Computed values

With HSE06-D3(BJ)//r2SCAN+rVV10 with a ωB97M-V cluster correction, we obtain for the reaction CH3(g) + H* → CH4(g) (abstraction by a radical) at a surface Si atom on H-covered Si(110) (1.25 nm² cell) (remark: r2SCAN+rVV10 missed its lab check on barriers) an energy barrier relative to the adsorbed reactants of 0.17 eV, an E(TS) − E(separated reactants) of 0.05 eV, a reverse activation energy relative to the adsorbed products of 1.39 eV and an overall kinetic barrier (largest E_later − E_earlier over all pairs of states, counting desorption) of 0.17 eV.
With r2SCAN+rVV10, we obtain for the reaction imidazole → N2C3H3* + H* (by N-H scission) on amorphous HfO2 with 6.7 OH per nm² (1.19 nm² cell) (remark: this method missed its lab check on barriers; one patch of a glass that a learned potential made) an activation energy from the adsorbed state of 0.63 eV and a transition-state energy referenced to the reactants at infinite separation of -0.89 eV.
Calculations on the reaction O-H* + RuCp2 → O-Ru(C5H5)* + CpH (RuCp2 = bis(cyclopentadienyl)ruthenium) on β-Si₃N₄(0001) slab carrying 6.0 OH and 6.0 NH surface groups per nm² (slab cell with a surface area of 1.50 nm²) with HSE06-D3(BJ)//r2SCAN+rVV10 (remark: r2SCAN+rVV10 missed its lab check on barriers; the slab has a lower form) yield an activation energy from the adsorbed state of 2.01 eV and a transition-state energy referenced to the reactants at infinite separation of 1.30 eV.
With PBE0-D3(BJ) on r2SCAN+rVV10 geometries, we obtain for the reaction Si-O + H2O → Si-OH + H-O of one molecule with one Si-O bond in densified a-SiO₂ (representative scissile bond of 1.62 Å, attacked Si center 4-fold coordinated by O, departing O 2-fold by Si with a bond angle of 137°) (remark: barely checked against measurements; the glass is a bond-switching model; other bonds change too; probably about 0.2 eV too low, to judge by coupled cluster on molecules; includes the molecule's move from another atom, where it may react more easily; the attacked bond doesn't fully break) a ΔE‡ relative to the molecule's lowest minimum beside the bond of 2.03 eV.
Calculations on the reaction Ru(PhEt)(Et-chd) → Ru(PhEt)* + Et-chd* (Ru(PhEt)(Et-chd) = (1-ethyl-1,4-cyclohexadiene)(ethylbenzene)ruthenium) at a full inhibitor layer of butylphosphonic acid (bound by BuPO3H2 → PC4H10O3* + ½ H2; 5.7 per nm²) on clean (0001) surface of ruthenium (slab cell with a surface area of 1.57 nm²) with r2SCAN+rVV10 (remark: not checked against measurements; a surface atom is drawn up, over an unknown barrier; crowded by its periodic images; from a constrained structure, not a true saddle; its electronic state is in doubt; the reference layer relaxed to a lower form) yield an activation energy from the adsorbed state of 7.57 eV.
With ωB97M-V//r2SCAN+rVV10 with a CCSD(T) cluster correction, we obtain for the reaction Si-H* + AlMe2(OiPr) → Si-AlMe(OiPr)* + CH4 (ligand exchange on a hydrogen-ended surface) on Si₀.₅Ge₀.₅(100)-(2×1):H surface (one H per dimer atom) (lateral cell area of 1.22 nm²) (remark: not checked against measurements; one random arrangement of the alloy) an activation barrier relative to the adsorbed state of 1.46 eV, an apparent barrier referenced to separated reactants of 0.82 eV, a reverse activation energy from the adsorbed products of 1.91 eV and an overall kinetic barrier for reaction and desorption (largest cumulative climb between any state and a later one) of 1.46 eV.
With HSE06-D3(BJ)//r2SCAN+rVV10, we obtain for the etch step (*Ge)(*GeH)2GeF + HCl(g) → (*Ge)(*GeH)GeClF + *GeH2 (HCl breaking the Ge-Ge chain bond) on Ge(110) with a single hydrogen atom chemisorbed on each first-layer germanium atom (1.36 nm² slab model) (remark: r2SCAN+rVV10 missed its lab check on barriers) an activation barrier relative to the adsorbed reactants of 2.09 eV, a ΔE‡ measured from the separated reactants of 1.75 eV and a reverse barrier of 1.40 eV.
With rev-vdW-DF2//r2SCAN+rVV10, we obtain for the reaction Mo(MeCp)(CO)2(NO) → Mo(MeCp)(CO)(NO)* + CO (Mo(MeCp)(CO)2(NO) = dicarbonyl(methylcyclopentadienyl)(nitrosyl)molybdenum) on AlN(0001) with 3/4 ML NH₂ and 1/4 ML NH₃ on the top-layer Al atoms (slab cell with a surface area of 1.00 nm²) (remark: r2SCAN+rVV10 missed its lab check on barriers; the polar slab has an unscreened field) an activation energy from the adsorbed state of 1.74 eV and a transition-state energy referenced to the reactants at infinite separation of 1.14 eV.
Calculations on the reaction O-H* + HfI4 → O-HfI3* + HI on a-MoO₃ surface (4.1 OH nm⁻²) representing the native oxide of molybdenum (slab cell with a surface area of 1.46 nm²) with optB88-vdW//r2SCAN+rVV10 (remark: r2SCAN+rVV10 missed its lab check on barriers; includes a rearrangement of the surface; one patch of a glass that a learned potential made) yield an activation energy from the adsorbed state of 0.71 eV.
Calculations on the reaction Ru(cymene)(chd) → Ru(cymene)* + chd (Ru(cymene)(chd) = (1,3-cyclohexadiene)(p-cymene)ruthenium) on amorphous TiO2 with 4.1 OH per nm² (1.46 nm² cell) with rev-vdW-DF2//r2SCAN+rVV10 (remark: r2SCAN+rVV10 missed its lab check on barriers; a higher saddle may lie on the way; a lower path may exist; a spin crossing wasn't calculated; one patch of a glass that a learned potential made; the saddle covers only part of the step) yield an activation energy from the adsorbed state of 1.93 eV and a transition-state energy referenced to the reactants at infinite separation of 0.80 eV.
Calculations on the reaction Hthd → thd* + H* (by O-H scission; Hthd = 2,2,6,6-tetramethyl-3,5-heptanedione (enol)) on amorphous Al₂O₃ with 7.2×10¹⁴ OH/cm² (slab cell with a surface area of 2.22 nm²) with ωB97M-V//r2SCAN+rVV10 (remark: r2SCAN+rVV10 missed its lab check on barriers; one patch of a glass that a learned potential made; the slab has a lower form) yield an activation energy from the adsorbed state of 0.98 eV and a transition-state energy referenced to the reactants at infinite separation of -0.60 eV.